Calculated properties

Ga5Ge(010) surface (No. 65), 17.9 Å slab by DFT (LDA) => E_vac − EF 4.5 eV